compound & symmetry & case & theory & result \\
\hline
Al$_{2}$FeRh(110) slab & P4/mmm & 6.2-Å-thick slab & PBEsol & total magnetic moment per atom 0.44 μB per atom \\
CoCuSn$_{4}$ & P4/mmm & - & PET-OMat-S (machine-learned potential) & formation energy per atom -0.02 eV/atom \\
Au$_{2}$MnZn & - & (110) surface slab, ≈9 Å thick, Au → Pt substitution at the outermost Au sites & GAM & computed band gap 0.00 eV \\
HfSc8Ge3N3 & Cm & middle pair & PBEsol & DOS near E$_{F}$ (about ±0.4 eV) 0.663 states/eV per atom \\